Calculated properties

monoclinic hafnium(IV) oxide in P2_1/c, monoclinic, Sn(Hf)–Sr(Hf), charge -2, atom: Sn with 6 O at 1.95 to 2.15 Å, part of the defect | PBEsol ΔSCF on r2SCAN geometries (remark: such values missed their lab check, which had only other elements) | Sn 3d XPS chemical shift vs. Sn on the Hf site (q = 0): -0.49 eV
wurtzite gallium mononitride, Mn(Ga)–Va(N), charge -1, spin 2, about C1 symmetry, nucleus: N with 4 Ga at 1.92 to 1.97 Å, 3.59 Å from the atom with the most spin, mean of 2 alike | HSE06 (remark: may be spin-contaminated) | principal component of A(¹⁴N) with the smallest absolute value: -5.13 MHz | principal component of A(¹⁴N) with the second-largest magnitude: -5.24 MHz | largest-magnitude principal value of the ¹⁴N hyperfine tensor: -6.33 MHz | core polarisation term of the ¹⁴N isotropic HFCC: 0.36 MHz
cleavage of the Ge–Ge bond in the Ge cluster model Ge(GeH3)(OH)F-GeH3 by aqueous OH⁻, 1 M etchant, 3 more waters treated explicitly, associative channel | r2SCAN-D4/SMD//B3LYP-D4 (remark: this method missed its lab check; the change with temperature is unreliable; ωB97M-V's barriers for Ge and SiGe are far above those from measured etch rates) | log10 of the Eyring rate constant per bond (s⁻¹) at 80 °C and 1 M etchant: 3.5
the reaction CH3OH* → CH2OH* + H* on Rh(211) precovered with 2.8 CH2CHCH2 per nm², 1.07 nm² cell | harmonic transition-state theory on rev-vdW-DF2 (remark: this method missed its lab check on clean surfaces' barriers) | 200 °C forward rate constant, log10(k/s⁻¹): 6.2 | 300 °C forward rate constant, log10(k/s⁻¹): 7.3 | 400 °C forward rate constant, log10(k/s⁻¹): 8.1 | log10(k_rev/s⁻¹) at 300 °C, per site at unit coverages: 6.7
gaseous TiF(OH), name: fluoro(hydroxo)titanium | binary-encounter-Bethe (BEB) theory on G0W0 levels//ωB97X-D3(BJ) (remark: not checked against measurements) | electron-impact ionisation rate coefficient for Maxwellian electrons at kT = 2 eV: 3.7e-16 m³/s | electron-impact ionisation rate coefficient for Maxwellian electrons at kT = 3 eV: 2.1e-15 m³/s | electron-impact ionisation rate coefficient for Maxwellian electrons at kT = 5 eV: 1.1e-14 m³/s | electron-impact ionisation rate coefficient for Maxwellian electrons at kT = 10 eV: 5.1e-14 m³/s
the reaction CH3CH(CH3)OH* → CH3CH(CH3)O* + H* on Ru(0001) precovered with 2.9 CH2CHCH2 per nm², 1.02 nm² cell | RPBE//rev-vdW-DF2 (remark: the reactant is unbound in this method, so this means little) | activation energy from the adsorbed reactant: 0.67 eV
sublimation 1/2 Mg2(C9H21Si2)4(s) → MgC18H42Si4(g) (C9H21Si2 has SMILES C[Si](C)(C)C=C[CH-][Si](C)(C)C), P21 molecular crystal, primitive cell of 2 formula units | r2SCAN-D4//rev-vdW-DF2 (remark: the same calculation in rev-vdW-DF2 missed its lab check on differences between like compounds) | sublimation energy excluding zero-point and thermal contributions: 141.0 kJ mol⁻¹ | Δ_subH at 298 K (approximated by static Δ_subE − 2RT): 136.0 kJ mol⁻¹
Re_3/CoSi2(111) (bare, Si-Co-Si-terminated) | r2SCAN+rVV10 (remark: this method missed its lab check; reactions weren't searched for, so a lower one may exist) | energy of the surface-bond-breaking configuration relative to the lowest-energy intact configuration: -2.52 eV
LaAlO3 in the amorphous state, reaction La-O + CH3OH → La-OCH3 + H-O of one molecule with one La-O bond, site picked for a low product: 2.37 Å bond, attacked La coordinated by 6 O, leaving O coordinated by 4 La at 96°, 115°, 138° to the bond | r2SCAN+rVV10 (remark: a learned potential made the glass; other bonds change too; the molecule splits at another bond first; the attacked bond doesn't fully break) | reaction-energy zero-point correction ΔZPE (free gas and pristine glass as reference): 0.12 eV
Si dangling bond (backed by three Si) with Sb in place of the Si near the interface of SiO2 on Si0.75Ge0.25(001) strained to Si, within Si0.75Ge0.25, 0.8 Å from interface no. 2 | HSE06 (remark: one site in one model; not checked against measurements) | passivation reaction energy (negative if exothermic) exchanging atoms with rhombohedral Sb and Si (Fermi level at mid-gap of Si0.75Ge0.25): -1.05 eV
Lu + Pb system (two neutral atoms in free space), head-on approach along the lowest potential curve found, at the stated c.m. energy | scalar-relativistic LDA (remark: not checked against measurements; lacks spin-orbit coupling, which matters here) | closest-approach distance at 1 eV: 2.111 Å | closest-approach distance at 3 eV: 2.013 Å | closest-approach distance at 10 eV: 1.810 Å | closest-approach distance at 30 eV: 1.564 Å | closest-approach distance at 100 eV: 1.274 Å
gaseous CrO2H(NMe2)⁻, doublet, anion of: (dimethylamido)hydridodioxochromium | ωB97X-D3(BJ) | center-to-ligand Cr-O separation: 1.591 Å | center-to-ligand Cr-H separation: 1.599 Å | Cr–N distance: 1.891 Å | H–Cr–N valence angle: 99 deg | H–Cr–O valence angle: 106 deg | θ_min(N–Cr–O): 110 deg
aqueous cleavage of the In-O bond of In(OH)2(H2O)-OSn(OH)3 (a cluster model of an oxide of In, Ga, Zn or Sn, such as IGZO or ITO) by H2O2 (keeping its O-O bond), extra explicit waters: 3, etchant: 1 M, path: new group binds to the metal first | PBE0-D3(BJ)/SMD//B3LYP-D4 (remark: this method missed its lab check; the change with temperature is unreliable; the metal has fewer neighbors than in many solids, so may react far more easily than its film; the metal may hold too few waters; ωB97M-V's barriers on metals are below measured ones; forms with a further bridge, which can be much lower, were left out) | log10 of the Eyring rate constant per bond (s⁻¹) at 80 °C and 1 M etchant: 5.0
an As dangling bond (backed by two Ga and one In) near the interface of Al2O3 on In0.5Ga0.5As(110), 1.0 Å into the In0.5Ga0.5As from interface 1, the upper (110) face of In0.5Ga0.5As against Al2O3, total charge 0, reaction: As• + H2O → As-OH + H | r2SCAN (remark: one path at one site in one model; the released atom ends up bonded, not free; an end point may not be fully relaxed; the climb out of an intermediate well exceeds this barrier; more than one step, with one saddle converged; not checked against measurements) | E_a,rev: 0.22 eV
dissociation of adsorbed Si2Cl6 into adsorbed SiCl2SiCl3 and Cl on the F-covered, Si-terminated NbSi2(10-12) surface (13.7 F nm⁻²), lateral cell area: 1.53 nm² | harmonic transition-state theory on RPBE//rev-vdW-DF2 (remark: the surface itself rearranges; may include a further rebuilding of the surface; may be too fast, as any rise to the separated fragments isn't counted) | log10 of the reactive sticking coefficient at 300 °C, neglecting site blocking by the layer: -31.4
(0001) surface of β-Si3N4 bearing 6.0 NH2 and 6.0 NH per square nanometer, band of the antisymmetric Si-N stretch of NH bonded to two Si (one mode per cell) at the reacting site after the step N-H* + MoCl5 → N-MoCl4* + HCl, A_cell = 1.5 nm² | rev-vdW-DF2 (remark: not checked against measurements; other bonds also changed, which the equation doesn't show; the product may have lower forms; less sure, as it couples to atoms that were held) | IR band intensity per simulation cell (electric field along the surface normal): 1.0 km/mol